Crystal, Case, Theory, Remark, Anisotropic ¹⁸⁷Re hyperfine constant b (A∥ = a + 2b) [MHz]
4H-silicon carbide, "Re_Si, 4H polytype, charge +1, spin 1, on the quasi-cubic site of Si, about C3v symmetry, nucleus: Re with 4 C at 1.97 to 1.99 Å, part of the defect and with the most spin", DD-PBE0 on HSE06 geometries, "transition-metal guests' couplings missed their lab check; the orbital term is left out, and may be large", 16.3